the reaction Hf(CH3)(NH2)Cp2* → Hf(CH3)Cp2* + NH2* on Hf/N-terminated HfN(100) was studied in RPBE//rev-vdW-DF2 (remark: this method puts whole depositions too far uphill), where its reaction energy (each species adsorbed separately) equals 0.41 eV. Within RPBE//r²SCAN+rVV10, the etch step *TaOF + *F → TaOF2(g) (the Ta is an adatom, and takes F from the terrace) on Ta(110) with 0.8 F per nm² on its terrace (1.23 nm² cell) (remark: not checked against measurements; its electronic state is in doubt) is found to have a reaction energy (to the adsorbed product in its lowest form found) of 0.10 eV. The reaction Ge-Se + H2S → Ge-SH + H-Se of one molecule with one Ge-Se bond in amorphous GeSe2 network (single 2.44 Å bond picked for low TS energy, attacked Ge 2-fold coordinated by Se, leaving Se 2-fold coordinated by Ge, bond angle at that Se 94°) was studied in r²SCAN on r²SCAN+rVV10 geometries (remark: the same calculation in r2SCAN+rVV10 missed its lab check on reaction energies; a learned potential made the glass; the attacked bond doesn't fully break), where its reaction energy (from the free gas and the empty glass, negative if favourable) equals 0.52 eV. the reaction SiHOC(CH3)(CHC(CH3)(O))* → SiOC(CH3)(CHC(CH3)(O))* + H* on Co/Si-terminated CoSi2(110) was studied in optB88-vdW//rev-vdW-DF2 (remark: not checked against measurements), where its reaction energy (each species adsorbed separately) equals 0.46 eV. Within rev-vdW-DF2, HfI4* + SiCl3* → HfI3* + SiCl3I* over Si-terminated HfSi(210), with the axes ordered b < c < a (remark: this method puts whole depositions too far uphill; an adsorbate has partly split) is found to have a reaction energy (each species adsorbed separately) of 0.98 eV. CH3N* dissociation into CH3* + N* on ScSi(010) (Sc/Si termination, c < a < b setting) was studied in r²SCAN+rVV10//rev-vdW-DF2 (remark: not checked against measurements), where its reaction energy (each species adsorbed separately) equals -0.51 eV. Within r²SCAN+rVV10//rev-vdW-DF2, the dissociation of CH3* into CH2* and H* on the Si-terminated NbSi2(10-12) surface precovered with 11.7 Si atoms/nm² (periodic surface cell of 1.53 square nanometres) (remark: not checked against measurements; the layer has a lower arrangement that the search missed) is found to have a reaction energy (each species adsorbed separately) of -0.22 eV. The reaction O-SiH2(NEt2)* + OH → O-SiH(NEt2)(OH)* + H (ligand's substitution by a radical; following O-H* + SiH2(NEt2)2 → O-SiH2(NEt2)* + HNEt2; the grafted Si is bonded to one O of the surface) on α-cristobalite SiO2(101) with 4.9 single silanols per nm² (1.63 nm² cell) was studied in HSE06-D3(BJ)//r²SCAN+rVV10 (remark: not checked against measurements), where its reaction energy (from the separated reactants to the separated products) equals -1.83 eV and its reaction energy (from the separated reactants to the adsorbed products, before desorption) equals -1.55 eV. Within rev-vdW-DF2, the surface reaction Al(CH3)F2* → Al(CH3)F* + F* on aluminum-terminated D023-ZrAl3(110) (remark: this method puts whole depositions too far uphill) is found to have a reaction energy (each species adsorbed separately) of 0.23 eV. The ligand transfer F* + TiCl4 → Cl* + TiFCl3, which hands Cl to a top Hf atom (originally bonded to 5 F and 3 O; already with 2 Cl in place of as many F; already 2.8 Å from its original site) on fluorinated m-HfO2(-111), F areal density 18.3 × 10¹⁴ cm⁻² (in-plane supercell area: 1.31 nm2) was studied in ωB97M-V//r²SCAN+rVV10 (remark: not checked against measurements; the starting surface has a lower form; the surface is metastable, as it has a lower form), where its reaction energy (from the separated reactants to the separated products) equals 0.14 eV, its reaction energy (from the separated reactants to the adsorbed products, before desorption) equals 0.30 eV and its reaction energy (from the separated reactants to the separated products, in the surface's lowest form found) equals -0.08 eV. Within r²SCAN+rVV10, the reaction N-H* + N-Ti(NMe2)3* → (N)2Ti(NMe2)2* + HNMe2 (later ligand exchange; following N-H* + Ti(NMe2)4 → N-Ti(NMe2)3* + HNMe2; the grafted Ti is bonded to one NH of the surface) on β-Si3N4(0001) functionalized with 6.0 NH2 and 6.0 NH per square nanometer (computational cell spanning 1.50 nm^2) (remark: not checked against measurements; may be largely strain) is found to have a reaction energy (to the separated products) of 0.67 eV, a reaction energy (to the adsorbed products, before desorption) of 0.28 eV and a desorption energy of the gaseous product of 0.39 eV. the reaction Ru(Me-amd)2(CO)2* → Ru(Me-amd)2(CO)* + CO* on Ru/Si-terminated CsCl-type RuSi(110) (Me-amd: N,N'-dimethylacetamidinate) was studied in optB88-vdW//rev-vdW-DF2 (remark: this method puts whole depositions too far uphill), where its reaction energy (each species adsorbed separately) equals -2.39 eV. Within optB88-vdW//rev-vdW-DF2, the reaction TaCp2(NH)* → TaCp(NH)* + (Cp)* on N-terminated ε-TaN(10-11) (remark: this method puts whole depositions too far uphill) is found to have a reaction energy (each species adsorbed separately) of -0.64 eV. Within rev-vdW-DF2 on r²SCAN+rVV10 geometries, the reaction Si-H + CH3OH → Si-OCH3 + H2 of one molecule with one Si-H bond in amorphous H12Si108 (a-Si:H, 10 at.% H) (site-averaged over 3 representative bonds) (remark: the same calculation in r2SCAN+rVV10 missed its lab check on reaction energies; a learned potential made the glass; some cells of the glass have a lower form) is found to have a reaction energy (from the free gas and the empty glass, with the by-product removed to the gas, negative if favourable) of -0.02 eV. The reaction Br* + H* → HBr(g) (recombinative desorption) at the two atoms of the upper terrace's last dimer (Si-Br and Si-H) on otherwise H-covered Si(001)-2×1 with rebonded SB steps (4.73 nm² cell) was studied in r²SCAN+rVV10 (remark: not checked against measurements; a structure isn't fully relaxed), where its reaction energy (to the separated products) equals 3.01 eV. The reaction SiH2Cl2(g) + H* → SiH2Cl* + HCl(g) (exchange with a surface group; the molecule's Cl atom bonds to the surface group's H atom, and the rest of the molecule stays on the surface) at a surface In atom on InN(0001):H (θ(H) = 3/4, in-plane cell area 1.30 nm²) was studied in RPBE//r²SCAN+rVV10 (remark: not checked against measurements; other bonds change too), where its reaction energy (from the separated reactants to the separated products) equals 0.72 eV, its reaction energy (from the separated reactants to the adsorbed products, before desorption) equals 0.54 eV and its desorption energy of the gaseous product equals 0.18 eV.